Simulation summary

Compound, Space group, System, Method, Remark, Result
Ga1 P1 Pt5, P4/mmm, -, PET-OMat-S (machine-learned potential), -, volume per atom 15 Å3/atom
Fe1 Ga1 Mn1 Ni1, F-43m, at a pressure of 5 GPa, PBEsol, without LO-TO splitting, maximum zone-center phonon frequency (no LO-TO splitting) 274 1/cm
S5 Se1 Ti2 Zr1, P3m1, -, rVV10, -, average DOS within approximately ±0.2 eV of the Fermi level 0.167 states/eV per atom; Voigt–Reuss–Hill shear modulus 25.23 GPa; E_VRH 62.56 GPa; second-order elastic constant C11 128.3 GPa; second-order elastic constant C12 29.11 GPa; second-order elastic constant C13 12.12 GPa
Cs3RbNa2Sb2, P3m1, -, r2SCAN, without LO-TO splitting, maximum zone-center phonon frequency (no LO-TO splitting) 131 1/cm
AgBrCl, P21/m, -, rVV10, -, bulk elastic modulus 26 GPa
Hf2N2S, P-3m1, -, OFR2, -, volume per atom 14 Å3/atom
Mg3 N3 Ta1, Cmcm, -, MACE-MPA-0 (machine-learned potential), doubtful: the cell is unstable against strain in DFT, Voigt–Reuss–Hill shear modulus 44.82 GPa; E_VRH 117.6 GPa; Hill-averaged Poisson ratio 0.311; polycrystalline longitudinal sound velocity 5.525 km s⁻¹; polycrystalline transverse sound velocity 2.891 km s⁻¹; θ_D from elastic constants 408.6 K
Cu2GaAlSe4, I-4, +5.4% shear strain between [110] and [001], r2SCAN, without LO-TO splitting, maximum zone-center phonon frequency (no LO-TO splitting) 356 1/cm
Mg1 Nb2 Si2, P4/mbm, -, PET-OMat-S (machine-learned potential), -, volume per atom 16 Å3/atom
In1 Y2, P63/mmc, uniaxial [1-100] strain of -1.2%, r2SCAN, -, "average DOS within approximately ±0.2 eV of the Fermi level 1.292 states/eV per atom; energy relative to the unstrained structure 0.657 meV/atom; σ (uniaxial, tension positive) -0.665 GPa"
Cs2KRhH6, Fm-3m, -, LDA, -, Hill-averaged Poisson ratio 0.279; polycrystalline longitudinal sound velocity 3.285 km s⁻¹; polycrystalline transverse sound velocity 1.818 km s⁻¹; θ_D from elastic constants 240.1 K
ordered Ta4Al0.5Ga0.5Ge, P422, -, optB88-vdW, -, average DOS within approximately ±0.4 eV of the Fermi level 0.605 states/eV per atom